DFT results

r2SCAN+rVV10 run on Pb2Ge2Se3Te3 in Cm, on the lattice of Pb2Si2Se3Te3 finished: DOS within ~0.2 eV of EF = 0.449 states/eV per atom